DFT results

Calculations on a free-standing 1.78 nm thick (110) film of ZrN in Fm-3m (11 atomic layers) with PBEsol on rescaled r²SCAN geometries yield a density of states at the Fermi level of 0.442 states/(eV atom).
With rev-vdW-DF2, we obtain for one indium atom incorporated on the nickel sublattice of NiAl at 1.4 Å below the aluminum-terminated (100) face (In relaxes off the site) (remark: metastable, as the impurity lies over 1 eV lower away from the site) a height of In above the clean surface's top atoms of -0.37 Å, a displacement of In from the lattice site of 0.99 Å, a distance from In to the nearest Al of 2.70 Å, a distance from In to the nearest Ni of 2.94 Å, a Bader charge of In of -0.60 e and a largest displacement of a host atom of 0.70 Å.
With HSE06, we obtain for a C vacancy neighboring a Si vacancy (V_C–V_Si) in 4H-SiC (in its lowest form at each charge) (remark: not checked against measurements) a relaxation volume (charge -1, Fermi level at the valence band top) of -0.5 Å³, a relaxation volume (charge -1, Fermi level at the conduction band bottom) of -0.9 Å³, a slope of the formation energy with tensile biaxial strain in the (001) plane (charge -1, Fermi level at the valence band top) of 93 meV/%, a slope of the formation energy with tensile strain under uniaxial stress along [100] (charge -1, Fermi level at the valence band top, minimum over orientations) of -9 meV/% and a slope of the formation energy with tensile strain under uniaxial stress along [100] (charge -1, Fermi level at the valence band top, maximum over orientations) of 60 meV/%.
Calculations on a free-standing (-111) film of 6 cation layers cut from monoclinic (P21/c) Hf0.5Zr0.5O2 (Hf and Zr in alternate planes, with 2 H2O taken up on each face, doped with 1 Sr for Hf and 1 O vacancy per 44 Å² cell, dopants in the second cation layer at the face with the higher vacuum level before doping) with PBEsol on r²SCAN+rVV10 geometries (remark: the same calculation in r2SCAN+rVV10 missed its lab check) yield a segregation energy from the film's middle (negative if favorable) of -0.214 eV per Sr.
With HSE06, we obtain for a Si dangling bond (backed by three Si) near the interface of HfO2 on Si(001) (0.7 Å into the Si from interface 2, the lower (001) face of Si against HfO2, total charge 0, reaction: Si-H + H2O → Si-OH + H2) (remark: one path at one site in one model; an end point may not be fully relaxed; not checked against measurements) an energy of the initial state relative to the neutral passivated site alone and H2O in the gas of -0.46 eV.
With r2SCAN, we obtain for an O atom (bonded to 2 In and 1 Ga; 2.90 Å from the defect) at an O vacancy (charge 0; the missing O was bonded to 2 In and 1 Ga; nearest metals Ga at 1.5 Å, In at 1.6 Å, In at 2.3 Å, In at 3.2 Å and In at 3.5 Å) in a-InGaZnO (In:Ga:Zn = 10:1:1) (remark: not checked against measurements; a learned potential made the glass; with the core hole its sign may differ) an initial-state O 1s binding-energy shift (relative to its element's mean in the defect-free film) of 0.10 eV and an initial-state O 1s binding-energy shift (relative to the same atom without the defect) of 0.05 eV.
With harmonic transition-state theory on r²SCAN+rVV10//rev-vdW-DF2, we obtain for the bond-breaking step CH3CH2OH* → CH3CH2O* + hydrogen adatom on molybdenum (110) with a preadsorbed N(CH3)2 density of 4.5 nm⁻² (1.12 nm² cell) (remark: the same calculation in rev-vdW-DF2 missed its lab check on clean surfaces' barriers; the layer rearranges into a higher form than its reference, and a lower one may exist) a log10 of the forward rate constant in s⁻¹ (200 °C) of 11.3, a log10 of the forward rate constant in s⁻¹ (300 °C) of 11.4, a log10 of the forward rate constant in s⁻¹ (400 °C) of 11.6 and a log10 of the backward rate constant in s⁻¹ (300 °C, per site at unit coverages) of -3.3.
Calculations on C at the O position neighboring Ga at the Zr position (C_O–Ga_Zr) in monoclinic ZrO2 in #14 (charge +2, at a 3-fold site of O, C1 symmetry, atom: the defect's C, with 2 O, 1 Ga and 1 Zr as neighbours) with r2SCAN yield an on-site force constant (stiffest axis, with all other atoms held) of 47.0 eV/Å², an on-site force constant (middle axis, with all other atoms held) of 41.1 eV/Å² and an on-site force constant (softest axis, with all other atoms held) of 8.35 eV/Å².